First-principles data

At the r2SCAN meta-GGA level, Sr2CaO3 (Fddd) (at 600 K) shows a cubic-to-harmonic force ratio in percent at classical thermal displacements of 21 and a four-phonon percentage of the total scattering rate of heat-carrying phonons of 12.
According to r2SCAN with spin–orbit coupling, electrons in the conduction band of Ag2SnTeS2 (Imm2) (remark: The undoped crystal's own electrons and holes change the coefficient by 10 μV/K or more up to 10¹⁸ per cm³ at 600 K and up to 10¹⁹ at 900 K, and the second set's often at heavier doping and lower temperature too. Those values hang on the gap, and on giving electrons and holes the same relaxation time. r2SCAN usually makes a gap too narrow. HSE06 gives these bands a gap of 0.94 eV) has a Seebeck coefficient α for a doping density of 1e+18/cm³ at room temperature of -214 uV/K, a Seebeck coefficient α for a doping density of 1e+19/cm³ at room temperature of -75 uV/K and a Seebeck coefficient α for a doping density of 1e+20/cm³ at room temperature of -44 uV/K.